{"formula": "ZrZnAl₂", "sg": "Cmmm", "xc": "HSE03+SOC", "electronic DOS in a window of about ±0.4 eV centered on the Fermi energy [states/eV per atom]": 0.232}